Calculated properties

[DFT-PBEsol] YGe2NbO8 (I-4), neutral interstitial oxygen, supercell size: 24 atoms, reference: pure elements: E_form = 1.56 eV
[DFT-PBE] Hf2Zr3Pb (P-6m2), neutral Zr interstitial, 24-atom cell, from the pure elements (remark: doubtful: it includes the strain energy of another functional's geometry): E_form = 5.01 eV
[MACE-MPA-0 (machine-learned potential)] Fe2Ni3 (R-3m), neutral Fe vacancy, 35-atom cell, Ni-rich: E_form = 1.55 eV
[DFT (LDA)] ZnS (Cm), neutral sulfur vacancy (site 5 of 5), 30-atom cell, Zn-rich growth conditions (remark: doubtful: it includes the strain energy of another functional's geometry): E_form = 2.89 eV
[DFT-r2SCAN] luzonite-type InGa3As4, neutral arsenic vacancy, supercell size: 32 atoms, reference: pure elements: E_form = 3.24 eV
[DFT-PBEsol] fergusonite YNbO4 (C2/c), neutral oxygen vacancy (4-fold site), supercell size: 24 atoms, reference: pure elements: E_form = 5.82 eV
[rVV10] WMoSe2S2 (P3m1), neutral tungsten vacancy (next to 6 S), supercell size: 36 atoms, reference: pure elements: E_form = 4.79 eV
[DFT-PBE] MnFe2Co6Si3 (I4/mmm), neutral Fe-on-Si antisite (site 1 of 2), 24-atom cell, from the pure elements: E_form = 1.44 eV
[DFT-PBEsol] NbP (I41md), neutral niobium vacancy, 36-atom cell, Nb-rich growth conditions (remark: doubtful: it includes the strain energy of another functional's geometry): E_form = 4.81 eV
[DFT-r2SCAN] TiWMoC2 (R3m), neutral hydrogen interstitial defect, supercell size: 35 atoms, reference: pure elements: E_form = -0.37 eV
[DFT-PBEsol] Ga2NP (R3m), neutral gallium vacancy (next to 3 N and 1 P), supercell size: 28 atoms, reference: pure elements: E_form = 2.94 eV
[DFT (LDA)] B1 LaSe, neutral lanthanum vacancy, 32-atom cell, La-rich growth conditions: E_form = 2.53 eV
[rev-vdW-DF2] TaMoSe4 (P-6m2), neutral molybdenum vacancy, supercell size: 24 atoms, reference: pure elements (remark: doubtful: it includes the strain energy of another functional's geometry): E_form = 4.89 eV
[PET-OMat-S (machine-learned potential)] InGa2AlSb4 (Pmm2), neutral aluminum antisite on the indium site, biaxial ε∥ = -2.25% on (100) ≡ {100}_tet, 32 atoms/cell, μi from the pure elements: E_form = -0.26 eV
[SevenNet-0 (machine-learned potential)] 4H-Ge (P63/mmc), neutral Ge vacancy (site 1 of 2), under -3% of biaxial strain in the (0001) plane, 32-atom cell, from the pure elements: E_form = 0.94 eV
[WC] YAl2 (Fd-3m), neutral aluminum vacancy, 24-atom cell, Al-rich growth conditions (remark: doubtful: it includes the strain energy of another functional's geometry): E_form = 2.21 eV
[DFT-PBEsol] MgZn3O4 (P3m1), neutral zinc vacancy (site 1 of 3), supercell size: 32 atoms, reference: pure elements: E_form = 5.61 eV
[DFT-r2SCAN] NbWS3Se (P3m1), neutral sulfur vacancy (site 3 of 3), supercell size: 24 atoms, reference: pure elements (remark: doubtful: it includes the strain energy of another functional's geometry): E_form = 2.45 eV
[DFT (LDA)] Mg17Tl6Al6 (C2), neutral magnesium vacancy (site 2 of 9), supercell size: 29 atoms, reference: pure elements: E_form = 0.36 eV
[r2SCAN+rVV10] La3YO6 (Cm), neutral lanthanum vacancy (site 2 of 3), supercell size: 30 atoms, reference: pure elements (remark: doubtful: it includes the strain energy of another functional's geometry): E_form = 13.69 eV
[PBE+D3(BJ)] MoSSe (P-6m2), neutral hydrogen interstitial defect, supercell size: 24 atoms, reference: pure elements: E_form = 0.90 eV
[MACE-MPA-0+D3(BJ) (machine-learned potential)] BiSbSeTe2 (P-1), neutral selenium vacancy, supercell size: 30 atoms, reference: pure elements: E_form = 1.91 eV
[DFT-PBE] L10 FePd, neutral iron vacancy, +1.2% biaxial (001) strain, 32-atom supercell, Fe-rich conditions: E_form = 1.31 eV
[DFT-PBE] Ba2CaWO6 (I4/m), neutral calcium vacancy, supercell size: 40 atoms, reference: pure elements (remark: doubtful: it includes the strain energy of another functional's geometry): E_form = 9.06 eV
[r2SCAN+rVV10] SrMg2Sb2 (P-3m1), neutral strontium vacancy, supercell size: 30 atoms, reference: pure elements (remark: doubtful: it includes the strain energy of another functional's geometry): E_form = 4.88 eV
[RPBE] TaNbN (P3m1), neutral H interstitial, 27-atom cell, from the pure elements (remark: doubtful: it includes the strain energy of another functional's geometry): E_form = 0.28 eV
[DFT-r2SCAN] PdAuAg6 (P4/mmm), neutral Au-on-Pd antisite, 32-atom cell, from the pure elements: E_form = 0.09 eV
[r2SCAN+rVV10] SnGe3SSe3 (Pm), neutral tin vacancy, supercell size: 32 atoms, reference: pure elements: E_form = 1.90 eV
[DFT-PBEsol] HfWC (P3m1), neutral carbon vacancy, supercell size: 27 atoms, reference: pure elements: E_form = 2.70 eV
[DFT-PBE] Suzuki-type Li6VCl8, neutral chlorine vacancy (6-fold site), supercell size: 30 atoms, reference: pure elements (remark: doubtful: it includes the strain energy of another functional's geometry): E_form = 4.85 eV
[DFT-PBEsol] GaAlPSb (P3m1), neutral phosphorus antisite on the gallium site, supercell size: 36 atoms, reference: pure elements: E_form = 1.95 eV
[vdW-DF-C09] RuNiGe4 (R-3m), neutral ruthenium vacancy, supercell size: 24 atoms, reference: pure elements (remark: doubtful: it includes the strain energy of another functional's geometry): E_form = 0.53 eV